formula; space group; system; method; remark; result; measured
Ge1 Ni2 O4; No. 227; (001) plane strained biaxially by +2%, remaining dimensions unchanged; PBEsol0; -; "largest spin moment on one atom 1.733 μB; energy relative to the unstrained cell 11.64 meV/atom; mean in-plane stress, positive in tension 9.194 GPa"; unstrained Ge1 Ni2 O4 (cubic, Fd-3m): ordered moment = 2.2 μB (for Ni, 4.2 K)
Co5 Nb1; No. 216; at a pressure of 6 GPa; HSE; -; largest spin moment on one atom 2.003 μB; -
Cs2VI3F; Immm; +3% uniaxial strain along [010], other dimensions held; HSE; -; "largest spin moment on one atom 2.487 μB; energy relative to the unstrained cell 3.659 meV/atom; uniaxial stress, positive in tension 0.984 GPa"; -
Cd2Mn2SeTe3; P3m1; -; LDA; not the ground state; largest spin moment on one atom 4.205 μB; -
hexagonal Gd₂O₃; No. 164; sheared by +1.12% between the [11̄00] and [0001] axes; GGA-PBEsol; -; "largest spin moment on one atom 6.839 μB; energy relative to the unstrained cell 0.427 meV/atom; shear stress 0.884 GPa"; -
Ca1 Fe1 O1 Te1; No. 11; -; PBEsol+SOC; -; "largest spin moment on one atom 3.180 μB; largest orbital moment on one atom, in size 0.088 μB"; -
Cs2KCuF6; Fm-3m; -2.4% biaxial strain in the (111) plane, other dimensions held; r²SCAN; -; "largest spin moment on one atom 1.231 μB; energy relative to the unstrained cell 6.475 meV/atom; mean in-plane stress, positive in tension -2.578 GPa"; -
Cu2 Mn1 S3 Si1 Te1; No. 8; -; r2SCAN+rVV10; not the ground state; largest spin moment on one atom 4.317 μB; -
MnPtO4; P-1; -; PBEsol+SOC; -; "largest spin moment on one atom 2.798 μB; largest orbital moment on one atom, in size 0.015 μB"; -
Mn1 Sn1 Te4 Tl2; No. 121; -; r2SCAN+rVV10; -; largest spin moment on one atom 4.516 μB; -
CrSbF6; R-3; +4.5% shear strain between [1-100] and [0001]; OFR2; -; largest spin moment on one atom 2.816 μB; -
Cr1 H5 Rb2; No. 123; -; optPBE-vdW; not the ground state; largest spin moment on one atom 2.892 μB; -